Calculations on F at a vacancy trap on the Ni sublattice of Al₃Ni₂ (P-3m1) (F adjacent to 2 Al) with PBEsol on rescaled r2SCAN geometries (remark: not checked against measurements) yield a binding energy of interstitial fluorine to the vacancy excluding ZPE (positive for attraction) of 0.94 eV and a trapping energy of interstitial fluorine at the vacancy (positive if trapping is favourable, including r2SCAN zero-point energy) of 0.95 eV.